Crystal	Symmetry	Functional	Result
LiGaGeO4	R-3	r2SCAN	average vibrational frequency of the lithium atoms 438 1/cm; average vibrational frequency of the gallium atoms 252 1/cm; average vibrational frequency of the germanium atoms 296 1/cm; average vibrational frequency of the oxygen atoms 481 1/cm
α-quartz-type FePO₄	#152	r²SCAN+U	average vibrational frequency of the iron atoms 273 1/cm; average vibrational frequency of the phosphorus atoms 631 1/cm; average vibrational frequency of the oxygen atoms 503 1/cm
MgInAlTe₄	#82	r²SCAN+rVV10	average vibrational frequency of the magnesium atoms 223 1/cm; average vibrational frequency of the indium atoms 116 1/cm; average vibrational frequency of the aluminum atoms 281 1/cm; average vibrational frequency of the tellurium atoms 99 1/cm
CaZn(CO₃)₂	#148	r2SCAN	average vibrational frequency of the calcium atoms 211 1/cm; average vibrational frequency of the zinc atoms 165 1/cm; average vibrational frequency of the carbon atoms 1013 1/cm; average vibrational frequency of the oxygen atoms 517 1/cm
MnSc₂S₄	#12	r2SCAN	average vibrational frequency of the manganese atoms 134 1/cm; average vibrational frequency of the scandium atoms 215 1/cm; average vibrational frequency of the sulfur atoms 238 1/cm
Cs2NaMnF6	I4/mmm	r²SCAN+U	average vibrational frequency of the cesium atoms 78 1/cm; average vibrational frequency of the sodium atoms 160 1/cm; average vibrational frequency of the manganese atoms 295 1/cm; average vibrational frequency of the fluorine atoms 248 1/cm
ScRhSi₂	#62	r2SCAN	average vibrational frequency of the scandium atoms 221 1/cm; average vibrational frequency of the rhodium atoms 171 1/cm; average vibrational frequency of the silicon atoms 305 1/cm
ilmenite LiNbO₃	-	r2SCAN	average vibrational frequency of the lithium atoms 260 1/cm; average vibrational frequency of the niobium atoms 255 1/cm; average vibrational frequency of the oxygen atoms 443 1/cm
2H-InAs	-	r²SCAN+rVV10	average vibrational frequency of the indium atoms 121 1/cm; average vibrational frequency of the arsenic atoms 173 1/cm
CsNdTe₂	#166	r²SCAN+rVV10	average vibrational frequency of the cesium atoms 58 1/cm; average vibrational frequency of the neodymium atoms 96 1/cm; average vibrational frequency of the tellurium atoms 91 1/cm
YScO3	Pnma	r2SCAN	average vibrational frequency of the yttrium atoms 176 1/cm; average vibrational frequency of the scandium atoms 303 1/cm; average vibrational frequency of the oxygen atoms 406 1/cm
Ga₂Se₂S	#9	r2SCAN	average vibrational frequency of the gallium atoms 175 1/cm; average vibrational frequency of the selenium atoms 155 1/cm; average vibrational frequency of the sulfur atoms 240 1/cm
CaSnS₂	#11	r²SCAN+rVV10	average vibrational frequency of the calcium atoms 181 1/cm; average vibrational frequency of the tin atoms 86 1/cm; average vibrational frequency of the sulfur atoms 201 1/cm
LaBN₂	#2	r2SCAN	average vibrational frequency of the lanthanum atoms 133 1/cm; average vibrational frequency of the boron atoms 820 1/cm; average vibrational frequency of the nitrogen atoms 548 1/cm
Zr3Ni4Sb2As2	I-42m	r2SCAN	average vibrational frequency of the zirconium atoms 186 1/cm; average vibrational frequency of the nickel atoms 191 1/cm; average vibrational frequency of the antimony atoms 154 1/cm; average vibrational frequency of the arsenic atoms 164 1/cm
CaAuBi	#216	r²SCAN+rVV10	average vibrational frequency of the calcium atoms 176 1/cm; average vibrational frequency of the gold atoms 70 1/cm; average vibrational frequency of the bismuth atoms 83 1/cm
ordered Rb₀.₅K₀.₅BH₄	#166	r2SCAN	average vibrational frequency of the rubidium atoms 70 1/cm; average vibrational frequency of the potassium atoms 107 1/cm; average vibrational frequency of the boron atoms 540 1/cm; average vibrational frequency of the hydrogen atoms 1280 1/cm
Mg2SiO4	Fddd	r2SCAN	average vibrational frequency of the magnesium atoms 289 1/cm; average vibrational frequency of the silicon atoms 598 1/cm; average vibrational frequency of the oxygen atoms 493 1/cm
Sc(NH3)Br3	P-1	r²SCAN+rVV10	average vibrational frequency of the scandium atoms 220 1/cm; average vibrational frequency of the nitrogen atoms 546 1/cm; average vibrational frequency of the hydrogen atoms 1679 1/cm; average vibrational frequency of the bromine atoms 102 1/cm
BaMn₂Bi₂	#139	r²SCAN+rVV10	average vibrational frequency of the barium atoms 65 1/cm; average vibrational frequency of the manganese atoms 147 1/cm; average vibrational frequency of the bismuth atoms 77 1/cm
kesterite Cu₂ZnSnSe₄	-	r2SCAN	average vibrational frequency of the copper atoms 117 1/cm; average vibrational frequency of the zinc atoms 141 1/cm; average vibrational frequency of the tin atoms 137 1/cm; average vibrational frequency of the selenium atoms 155 1/cm
TmCrTeO₆	#163	r²SCAN+U	average vibrational frequency of the thulium atoms 126 1/cm; average vibrational frequency of the chromium atoms 334 1/cm; average vibrational frequency of the tellurium atoms 264 1/cm; average vibrational frequency of the oxygen atoms 477 1/cm
Li₂Sn(OH)₆	#14	r2SCAN	average vibrational frequency of the lithium atoms 415 1/cm; average vibrational frequency of the tin atoms 195 1/cm; average vibrational frequency of the oxygen atoms 417 1/cm; average vibrational frequency of the hydrogen atoms 1680 1/cm
Sm2ThS5	Pnma	r2SCAN	average vibrational frequency of the samarium atoms 100 1/cm; average vibrational frequency of the thorium atoms 106 1/cm; average vibrational frequency of the sulfur atoms 228 1/cm
Ba₃ZnB₅O₁₀(PO₄)	#31	r2SCAN	average vibrational frequency of the barium atoms 98 1/cm; average vibrational frequency of the zinc atoms 185 1/cm; average vibrational frequency of the boron atoms 891 1/cm; average vibrational frequency of the phosphorus atoms 638 1/cm; average vibrational frequency of the oxygen atoms 527 1/cm
GeP2Se6	R3	r²SCAN+rVV10	average vibrational frequency of the germanium atoms 148 1/cm; average vibrational frequency of the phosphorus atoms 366 1/cm; average vibrational frequency of the selenium atoms 134 1/cm
Pd₃(AsO₄)₂	#2	r2SCAN	average vibrational frequency of the palladium atoms 190 1/cm; average vibrational frequency of the arsenic atoms 315 1/cm; average vibrational frequency of the oxygen atoms 472 1/cm
Mn₃(PO₄)₂	#14	r²SCAN+U	average vibrational frequency of the manganese atoms 182 1/cm; average vibrational frequency of the phosphorus atoms 639 1/cm; average vibrational frequency of the oxygen atoms 501 1/cm
SrMoSbO6	P-31c	r²SCAN+U	average vibrational frequency of the strontium atoms 115 1/cm; average vibrational frequency of the molybdenum atoms 252 1/cm; average vibrational frequency of the antimony atoms 225 1/cm; average vibrational frequency of the oxygen atoms 437 1/cm
BaSeO₃	#11	r2SCAN	average vibrational frequency of the barium atoms 95 1/cm; average vibrational frequency of the selenium atoms 254 1/cm; average vibrational frequency of the oxygen atoms 394 1/cm
Zr2N2Se	P63/mmc	r2SCAN	average vibrational frequency of the zirconium atoms 208 1/cm; average vibrational frequency of the nitrogen atoms 518 1/cm; average vibrational frequency of the selenium atoms 160 1/cm
GeSe2	Fdd2	r²SCAN+rVV10	average vibrational frequency of the germanium atoms 203 1/cm; average vibrational frequency of the selenium atoms 138 1/cm